* RhCl(PF3)2 on the (111) surface of rhodium precovered with 23.5 boron atoms per nm², cell cross-section 1.57 nm^2: rev-vdW-DF2 (remark: the surface itself rearranges; a bond is so stretched that an adsorbate may be little more than its pieces; the layer rearranges into a higher form than its reference, and a lower one may exist; it may split as it lands; the layer has a lower arrangement that the search missed; the search may have missed a lower arrangement of the layer) shortest interfacial Rh–B bond, adsorbate Rh to surface B 2.17 angstrom, shortest Rh(adsorbate)–Rh(surface) bond length 2.95 angstrom, shortest interfacial Cl–B bond, adsorbate Cl to surface B 1.82 angstrom, longest intra-adsorbate Rh-P bond length 2.31 angstrom, longest intra-adsorbate F-P bond length 1.58 angstrom